Formula, Case, Method, Remark, ⁶⁷Zn C_Q [MHz]
low-density a-InGaZnO4 model with ρ = 5.53 g·cm⁻³, "Zn atom (bonded to 4 O; 3.58 Å from the defect) (the higher in coupling of 2 such) at interstitial H (charge +1; as a hydroxyl; nearest metals Ga at 2.3 Å, Zn at 2.6 Å, Zn at 2.9 Å, Zn at 3.6 Å and Zn at 3.6 Å)", HSE06 on r²SCAN geometries, "such values missed their lab check; a learned potential made the glass; includes a lasting rearrangement of the glass; the sign means little, as η is near 1", -28.6